DFT results

* Ir2 O8 Ru1 V1 (space group Immm, #71): PBEsol+SOC (remark: doubtful: it includes the strain energy of another functional's geometry) excess enthalpy over a mechanical mixture of Cmmm RuIrO4 and Cmmm VIrO4 3.320 meV per atom